DFT results

silicon-I, nearest-neighbor Sn_Si–Si_i pair, charge +1, spin 1/2, about Cs symmetry, nucleus: Si with 3 Si at 2.33 to 2.34 Å and 1 Sn at 2.53 Å, 4.7 Å from the atom with the most spin | DD-PBE0 on HSE06 geometries (remark: this charge is never the stable one; the isotropic part lacks core polarization) | isotropic hyperfine constant a(²⁹Si) -33.3 MHz | ²⁹Si anisotropic hyperfine parameter b (with A∥ = a + 2b) -1.64 MHz
4H-silicon carbide, nearest-neighbor Si_C–H_i pair, 4H polytype, charge 0, spin 1/2, on the hexagonal site of C, about Cs symmetry, nucleus: Si with 4 C at 1.87 to 1.89 Å, 6.48 Å from the atom with the most spin | DD-PBE0 on HSE06 geometries (remark: this charge is never the stable one; the isotropic part lacks core polarization) | isotropic hyperfine constant a(²⁹Si) -19.5 MHz | ²⁹Si anisotropic hyperfine parameter b (with A∥ = a + 2b) -1.51 MHz
β-silicon nitride, Ge_N, charge -2, spin 1/2, on the N site with 3 Si at a mean 1.74 Å, about Cs symmetry, nucleus: Si with 3 N at 1.77 to 1.83 Å and 1 Ge at 2.19 Å, with the most spin | PBEsol on HSE06 geometries (remark: this charge is never the stable one; the isotropic part lacks core polarization) | isotropic hyperfine constant a(²⁹Si) -355 MHz | ²⁹Si anisotropic hyperfine parameter b (with A∥ = a + 2b) -25.9 MHz
low quartz (silica), nearest-neighbor V_O–V_Si pair, charge +1, spin 1/2, about C1 symmetry, nucleus: Si with 4 O at 1.60 to 1.64 Å, 4.33 Å from the atom with the most spin | r²SCAN on HSE06 geometries (remark: this charge is never the stable one; the isotropic part lacks core polarization) | isotropic hyperfine constant a(²⁹Si) 2.08 MHz | ²⁹Si anisotropic hyperfine parameter b (with A∥ = a + 2b) -0.27 MHz